Calculated properties

Within r2SCAN molecular dynamics, the recoil ejection of HCl from the surface of a-SiO₂ with free OH (reconstructed) + 2.8 HCl nm⁻² (HCl launched outward along the normal with 0.7143 eV, all its atoms at one velocity, no covalent anchoring, Cl sitting 1.35 Å lower than the highest atom, cell area 1.45 nm², 0 K, one run) (remark: a learned potential made the glass) is found to have a HCl restoring force (t = 26.8 fs) of 0.09 eV/Å, a HCl restoring force (t = 53.8 fs) of 0.18 eV/Å, a HCl restoring force (t = 83.8 fs) of 0.11 eV/Å, a HCl restoring force (t = 115.3 fs) of 0.20 eV/Å, a HCl restoring force (t = 149.8 fs) of 0.13 eV/Å and a HCl restoring force (t = 187.3 fs) of 0.13 eV/Å.